crystal; symmetry; method; result
orthorhombic CrS3Sm; #62; r2SCAN; "calculated density 5.29 g/cm3; E_hull (compound itself excluded from the hull) 0 meV atom⁻¹"
orthorhombic SeSi; #62; HSE06; calculated band-gap energy 0.83 eV